Calculated properties

cubic Ag3 Cl4 Li1 [P-43m, cubic] | GFN1-xTB (tight binding) | calculated band gap 3.06 eV
trigonal Al1 B1 P2 [P3m1, trigonal] | GW (G0W0 from PBEsol) | calculated band gap 1.16 eV
rhombohedral Al1 Ga1 In2 S6 [R3, rhombohedral], R3 order with 50% unlike pairs | PW91 | calculated band gap 0.98 eV
Re2 S3 Se1, free-standing 2D crystal | HSEsol | calculated band gap 0.00 eV
monoclinic Li2 Nb1 O6 Ta1 [C2, monoclinic] | HSE06@PBE | calculated band gap 5.75 eV
Y2ScInN4 [R3m], -4.5% biaxial strain in the (0001) plane, other dimensions held | vdW-DF-C09 | calculated band gap 0.42 eV
GaSb [F-43m], on the lattice of GaBi | PBE | calculated band gap 0.00 eV [observed: unstrained GaSb (sphalerite, F-43m): band gap = 0.72 eV (at Γ)]
monoclinic Ge4 Ir3 La2 Mn3 [P2/m, monoclinic], -1.5% biaxial strain in the (001) plane | PBEsol | calculated band gap 0.00 eV